Simulation summary

When a surface Si atom (bonded to 3 N, and to Cl of the adsorbate; 0.3 Å below the adsorbate-free surface's top heavy atom; one of 3 alike) beside reacted AlCl3 (split into Al (on N) and 3 × Cl (on Si)) on pristine (0001) facet of β-phase Si3N4 (surface concentration Γ = 0.67 nm⁻²) is calculated with r²SCAN ΔSCF on r²SCAN+rVV10 geometries (remark: its lab check passed, but had no case like this; the surface is metastable, as it has a lower form; other products may be lower), the binding energy E_b of the silicon 2p3/2 level with respect to the vacuum level of the surface without adsorbates (calibrated to one measured line) is 107.74 eV, the Si 2p3/2 BE shift from the substrate signal is 0.93 eV, the Si 2p3/2 initial-state shift vs. the substrate line is 0.92 eV and the Si 2p3/2 final-state shift vs. the substrate line is 0.01 eV.
We ran CCSD(T)//ωB97X-D3(BJ) on gaseous LaBr2 (name: lanthanum dibromide) (remark: not checked against measurements) and found that its first adiabatic ionization energy is 5.96 eV, its electron affinity E(optimized neutral) − E(optimized anion) is 1.57 eV and its anion vertical detachment energy is 1.60 eV.
When As_Si–O_i in c-silicon (lowest-energy configuration for each charge state) is calculated with r2SCAN, the trace of the relaxation volume tensor for q = +1, E_F at the VBM is 14.2 Å^3, the relaxation volume at charge +1, Fermi level at the bottom of the conduction band is 11.4 Å^3, the formation energy shift per percent of tensile biaxial (001) strain, q = +1, at E_F = E_V is -109 meV/%, the dE_f/dε for uniaxial stress ∥ [110] (ε > 0 in tension, q = +1, E_F = E_VBM, min. over orientations) is -105 meV/% and the strain coefficient of the formation energy (tension positive) for uniaxial loading along [110] with free lateral relaxation, most positive over orientations, charge +1, Fermi level at E_V is 3 meV/%.
When the SiCl2/Ni(111) adsorption system is calculated with RPBE//rev-vdW-DF2 (remark: the same calculation in rev-vdW-DF2 missed its lab check), the E_ads (negative if bound) is -2.00 eV and the formation energy relative to HCl(g), SiH4(g) and H2(g) is -2.08 eV.
When the gas-phase reaction Si(iPr)(OMe)3 → SiH(OMe)3 + propene is calculated with ωB97M(2)//PBE0-D3(BJ) (remark: not checked against measurements), the one-step activation enthalpy at 298 K is 349.8 kJ/mol.
When the gas-phase reaction Ta(CH3)3Cl2 → Ta(CH3)3Cl + Cl is calculated with a collision-limit estimate on ωB97M-V//PBE0-D3(BJ) with Lindemann falloff (remark: not checked against measurements), the log10(k_max / s⁻¹) at 300 °C in 100 Pa N2, with k_max an upper bound on the rate constant is -19.7.
We ran HSE06 on interstitial Mo inside the layer in free-standing monolayer 2H-WSe2 (remark: the same atoms are lower as another defect; not checked against measurements) and found that its formation energy for charge state q = 0, with μ_Mo from body-centered cubic Mo is 5.13 eV.
We ran PBE0-D3(BJ) on the gas-phase reaction Rh(Me-amd)(C2H4)2 → Rh(Me-amd)(C2H4) + C2H4 (Me-amd: N,N'-dimethylacetamidinato) (remark: not checked against measurements) and found that its bond dissociation enthalpy, ΔH_298 is 162.0 kJ/mol and its ΔS_rxn at 298 K and 1 bar is 167 J/(mol K).
When initially bare TiN(100) after substitution of 8.4 N per nm², each by 3 F (lateral cell area of 0.71 nm²) is calculated with RPBE//r²SCAN+rVV10 (remark: a rebuilt layer, which a real surface needn't reach), the work function is 4.48 eV and the Φ(modified) − Φ(unmodified) is 1.85 eV.
We ran PBEsol ΔSCF on r²SCAN+rVV10 geometries on a C atom (bonded to 3 H and Al) of intact adsorbed AlMe3 on clean NiSi(010) surface (indexed in Pnma with b as the shortest axis) (surface concentration Γ = 0.89 nm⁻²) (remark: not checked against measurements; the thin slab distorts; the surface is metastable, as it has a lower form; at best metastable, as a reacted form is lower) and found that its C 1s core-level shift with respect to C bound to 3 H and Al in gaseous TMA, after addition of the adsorbate-free surface work function is -1.31 eV.
When monoclinic (P21/c) ZrO2 with Si on 3.12% of the cation sites and uncompensated vacancies on 1.56% of the O sites (stress-free, one quasi-random Zr31SiO63 cell) is calculated with r²SCAN+rVV10, the average Bader charge of Si is 3.26 e, the average Bader charge of Zr is 2.64 e and the average Bader charge of O is -1.35 e.
When vacancy-mediated migration of Ta in tetragonal molybdenum disilicide (I4/mmm) (occupying the Mo lattice site, associated with a missing Mo atom) is calculated with optB86b-vdW on r²SCAN geometries (remark: not checked against measurements; may not be converged with the cell's size; a structure wasn't relaxed in its final electronic state), the E_b(solute–vacancy), with E_b > 0 for attraction is 0.04 eV.
We ran r²SCAN+rVV10 on the reaction Si-C + H2O → Si-OH + H-C of one molecule with one Si-C bond in H-containing amorphous SiBCN (8 at.% H, simulated as Si28B24N54C8H10) (at one 2.01 Å bond picked as typical, with the attacked Si bonded to 2 N and 2 C, and the leaving C to 4 Si at angles of 91°, 115° and 117° to the bond, before the molecule comes) (remark: the glass is a bond-switching model) and found that its Bader charge on the attacked Si atom is 2.88 e and its Bader charge of the leaving carbon is -2.67 e.
When dissociative electron attachment to gas-phase WF2(OH) yielding F⁻ and WF(OH) is calculated with PBE0-D3(BJ)//ωB97X-D3(BJ) (remark: not checked against measurements; a ground state's spin is unsure), the thermochemical threshold E_th(0 K) is 2.26 eV.
We ran HSE06 on r²SCAN geometries on a Ga atom (bonded to 4 O; 3.48 Å from the defect) at an O vacancy (charge +2; the missing O was bonded to 3 Ga; nearest metals Ga at 2.0 Å, Ga at 2.2 Å, Ga at 2.4 Å, Zn at 3.1 Å and Ga at 3.1 Å) in Ga-Zn-O in the amorphous phase (Ga:Zn at. ratio 2:1) (remark: such values missed their lab check; a learned potential made the glass) and found that its quadrupole interaction constant C_Q of the ⁷¹Ga nucleus is 17.5 MHz.
We ran ωB97M-V with measured sublimation enthalpies on the reaction MoI4(g) → Mo(s) + 2 I2(g) (remark: this method missed its lab check) and found that its reaction enthalpy at 298 K is 0.02 eV.